BaTe2 in Pnma, (001) surface, ending in Ba over Te, from the bulk band edges by r2SCAN+rVV10 -> ionization potential 4.0 eV
monoclinic AgInO₅S in No. 15, (1 1 0) surface, outermost layer O, subsurface AgOS, from the bulk band edges by HSE -> ionization potential 8.1 eV
tetragonal ScYN₂ in No. 123, (0 0 1) surface, outermost layer YN, subsurface ScN, from the bulk band edges by r²SCAN -> ionization potential 2.7 eV
trigonal La₂CF₂ in No. 164, (01-12) surface, outermost layer LaF, subsurface C, from the bulk band edges by HSE -> ionization potential 3.2 eV
tetragonal Cu₂Bi₂O₂TeSe in No. 99, (1 0 0) surface, outermost layer BiCuOTe, subsurface BiCuOSe, from the bulk band edges by r²SCAN -> ionization potential 4.0 eV
rhombohedral HfBa₄O₆ in No. 167, (10-11) surface, outermost layer O, subsurface 2 Ba, from the bulk band edges by HSE -> ionization potential 3.9 eV
trigonal RuCoSrO₆ in No. 149, (10-11) surface, outermost layer a half layer of O, subsurface 2 O and Ru, from the bulk band edges by HSE -> ionization potential 7.2 eV
TaO2 in P21/c, (11-1) surface, ending in O over O and Ta, from the bulk band edges by HSE -> ionization potential 4.2 eV